Simulation summary

1. ZrNiRh2 (Pmmm): PBEsol (remark: doubtful: it relaxed to a cell whose proportions differ from the given one's by over 8%) E_f -0.6 eV/atom
2. K4Sn4As2BiSb (I4mm): r2SCAN+SOC E_f -0.3 eV/atom
3. InYPo2 (R-3m): PET-MAD-S 1.6 (machine-learned potential) E_f -0.9 eV/atom
4. Heusler Ni₂CuSn: PET-OMat-S (machine-learned potential) E_f -0.1 eV/atom
5. Co₄CuAl₅ (P4/mmm): r2SCAN E_f -0.5 eV/atom
6. SrBa₂PbTe₄ (P2/m): WC E_f -1.5 eV/atom
7. Fe₄CoGe₂ (R-3m): PBEsol E_f -0.1 eV/atom
8. TaSiAs (P3112): PBEsol E_f -0.3 eV/atom
9. Cu₄NiAl₅ (P4/mmm): PBEsol E_f -0.3 eV/atom
10. Li2AgAsI6 (R-3): MACE-MPA-0 (machine-learned potential) E_f -0.7 eV/atom
11. Ta2Cr2AlC3 (P63/mmc): r2SCAN (remark: doubtful: it includes the strain energy of another functional's geometry) E_f -0.4 eV/atom
12. Mn4GeC2As (P-6m2): PET-OMat-S (machine-learned potential) E_f -0.1 eV/atom